DFT results

We ran GGA-PBEsol on the (100) surface of Pb2Be2MgS5 [C2/m] (19.3 Å film) (remark: doubtful: it includes the strain energy of another functional's geometry) and found that its surface energy is 0.18 J m-2. When a cadmium substitutional on rhenium in ReRu₃ [P6₃/mmc, #194] (1-in-6 replacement) is calculated with GGA-PBE, the electronic DOS in a window of about ±0.4 eV centered on the Fermi energy is 0.881 states/eV per atom.